DFT results

Q: What does B3LYP-D4/C-PCM with no outer waters give for [La(H2PO4)2(H2O)7]⁺(aq) (tricapped trigonal prismatic, singlet, ligand bound by 2 phosphoryl O, protonated at phosphoryl O ×4; ligand, in any protonation state: phosphate)?
A: The O-H bond distance (most positive H) is 0.973 Å, the ZPE correction is 646.3 kJ/mol and the number of atoms coordinated to La is 9.